Calculated properties

| crystal | space group | case | theory | remark | result | experiment |
|---|---|---|---|---|---|---|
| VHfO4 | Pmc2_1 | +1% uniaxial deformation along [001], cell otherwise fixed | PBE | - | net magnetic moment μ 0.17 μB per atom | - |
| Zn2HgCdS4 | P3m1 | - | PBEsol | - | harmonic mean of the directional hole effective masses 0.306 mₑ | - |
| BaSiCO | P3m1 | - | SevenNet-0 (machine-learned potential) | - | average volume per atom 16.3 Å³/atom | - |
| 4H-SiC | - | at p = 15 GPa | PBE0@PBE | - | calculated E_g^dir 5.117 eV | SiC (cubic, F-43m) at ambient pressure: smallest direct gap 6.0 eV (300 K) |
| PtTiSiGe | Pmc2_1 | (001) in-plane biaxial strain of +4.5% | PET-OMAD-S (machine-learned potential) | doubtful: it relaxed to a cell whose proportions differ from the given one's by over 8% | average volume per atom 16.0 Å³/atom | - |
| FeRuSc2O6 | R3 | - | SevenNet-0 (machine-learned potential) | - | incompressibility 147 GPa | - |
| AlYSc2N4 | P4/mmm | - | PBEsol | - | stiffness matrix element C44 149.7 GPa; Poisson's ratio (Hill) 0.201; longitudinal acoustic velocity (polycrystalline average) 9.035 km s⁻¹; aggregate shear-wave velocity V_S 5.529 km s⁻¹; Θ_D (elastic) 804.9 K | - |
| GeMoTe3 | - | sheet | PBEsol | not the ground state | work function 4.85 eV | - |
| GaS | - | 2D sheet | HSE06@PBE | - | calculated band gap 3.27 eV | - |
| BiAuSr | P6_3/mmc | - | PBE | - | formation energy from the elements -0.74 eV per atom | - |
| Al2GaBN4 | P3m1 | - | LDA | doubtful: it includes the strain energy of another functional's geometry | formation energy from the elements -0.60 eV per atom | - |
| In2Al3N5 | R-3m | - | MACE-MPA-0 (machine-learned potential) | - | stiffness matrix element C44 121.3 GPa; Poisson's ratio (Hill) 0.259; longitudinal acoustic velocity (polycrystalline average) 8.055 km s⁻¹; aggregate shear-wave velocity V_S 4.596 km s⁻¹; Θ_D (elastic) 699.4 K | - |